DFT results

Crystal, Symmetry, System, Functional, Remark, Result
orthorhombic Ag2Na4Br3Cl3, "Amm2, no. 38", -, GGA-PBEsol, -, electron effective mass m* 0.32 mₑ
cubic BiAlBa2O6, "Fm-3m, no. 225", -, HSE, -, electron effective mass m* 0.19 mₑ
rhombohedral Cd4SSe2Te, "R3m, no. 160", +1% equibiaxial strain in (10-10), LDA, -, strain-induced change in total energy 1.220 meV per atom; avg. in-plane stress (+ = tension) 0.697 GPa
tetragonal AgLi2NaI4, "I-42m, no. 121", -, r2SCAN+SOC, -, mean atomic volume 36.3 Å3/atom
H3OI, R3m, -, r2SCAN+D3(BJ), -, calculated smallest direct gap 4.455 eV
Ta2Zr2MoP5, P-6m2, -, HSE, -, calculated E_gap 0.00 eV
tetragonal ZnMgO2, "P4/nmm, no. 129", -, r²SCAN, doubtful: two programs disagree under PBEsol, c-axis κ_lat at room temperature 11.88 W/m-K
tetragonal SnSi2, "I41/amd, no. 141", "+1.6% biaxial strain parallel to (110), zero out-of-plane strain", HSE, -, calculated E_gap 0.60 eV
trigonal CdSr2O3, "P-3m1, no. 164", -, HSE06+BSE, -, refractive index at 589 nm including excitonic effects 2.179
hexagonal Al3Mo4, "P6/mmm, no. 191", -, PET-MAD-S 1.6 (machine-learned potential), without LO-TO splitting, highest phonon wavenumber at q = 0 (without LO–TO splitting) 591 1/cm
rhombohedral CaLiCl3, "R3c, no. 161", -, SevenNet-0 (machine-learned potential), -, "elastic stiffness constant C44 8.67 GPa; Poisson's ratio ν_H in the Hill approximation 0.271; aggregate compressional wave velocity V_P 3.882 km/s; speed of sound (shear waves, polycrystal) 2.176 km/s; elastic Debye temperature θ_D 249.5 K"
orthorhombic InMg3Ni2Rh2, "Fmmm, no. 69", -1.5% equibiaxial strain in (100), GGA-PBEsol, -, mean atomic volume 14.3 Å3/atom